Calculated properties

TiHfGe [P31m] was studied in PBEsol, where its density of electronic states g(E) within roughly 0.4 eV on either side of the Fermi level equals 0.647 states/eV per atom.
Se substituting for Te (site 1 of 2) in Sc5BiTe4 [C2/m] (1 in 12) was studied in r2SCAN+SOC, where its density of electronic states g(E) within roughly 0.4 eV on either side of the Fermi level equals 0.646 states/eV per atom.
Within r²SCAN, RhFeSrP₂ [I-4m2] is found to have a density of electronic states g(E) within roughly 0.4 eV on either side of the Fermi level of 0.397 states/eV per atom, a polycrystalline shear modulus in the Voigt-Reuss-Hill approximation of 53.91 GPa, a Young's modulus (Voigt–Reuss–Hill average) of 136.7 GPa, a second-order elastic constant C11 of 228.9 GPa, a second-order elastic constant C12 of 80.48 GPa and a second-order elastic constant C13 of 54.93 GPa.
Within vdW-DF-C09, In₂Sc₂LuYO [Cmcm] is found to have a density of electronic states g(E) within roughly 0.4 eV on either side of the Fermi level of 0.562 states/eV per atom.
Within r2SCAN+rVV10, GaPd₁₂Sb₃ [P4/mmm] is found to have a density of electronic states g(E) within roughly 0.4 eV on either side of the Fermi level of 0.448 states/eV per atom.
Within r²SCAN, Y(Sc) in NbTiSc₂Ge₂ [P-4m2] (site fraction 1/8) is found to have a density of electronic states g(E) within roughly 0.4 eV on either side of the Fermi level of 0.690 states/eV per atom.
Within r2SCAN+SOC, Al₂Ag₃Sr [Cmcm] is found to have a density of electronic states g(E) within roughly 0.4 eV on either side of the Fermi level of 0.364 states/eV per atom.
Within LDA, neutral v(O) (4-fold site) in NbVO₄ [P-6m2] (supercell of 24 atoms) is found to have a density of electronic states g(E) within roughly 0.4 eV on either side of the Fermi level of 0.615 states/eV per atom, a spin polarization near E_F of 0.36 %, a total spin moment m_s of the cell of 0.752 μ_B and a largest on-site spin moment of 0.518 μ_B.
Co(Cu) in CuPd₇ [Fm-3m] (site fraction 1/4) was studied in r²SCAN (remark: doubtful), where its density of electronic states g(E) within roughly 0.4 eV on either side of the Fermi level equals 1.101 states/eV per atom and its total spin moment m_s of the cell equals 12.96 μ_B.
A neutral Co vacancy (16-fold site) in NbCo5 [F-43m] (24-atom cell) was studied in PBEsol, where its density of electronic states g(E) within roughly 0.4 eV on either side of the Fermi level equals 1.395 states/eV per atom, its spin polarization near E_F equals -54.91 %, its total spin moment m_s of the cell equals 19.3 μ_B and its largest on-site spin moment equals 1.565 μ_B.
S(N) in MoTi₄C₄N [R-3m] (site fraction 1/4) was studied in PBEsol, where its density of electronic states g(E) within roughly 0.4 eV on either side of the Fermi level equals 0.369 states/eV per atom.
Within optB88-vdW, neutral V(Si) (site 6 of 7) in SnSi₇C₂ [Cm] (supercell of 30 atoms) is found to have a density of electronic states g(E) within roughly 0.4 eV on either side of the Fermi level of 0.068 states/eV per atom.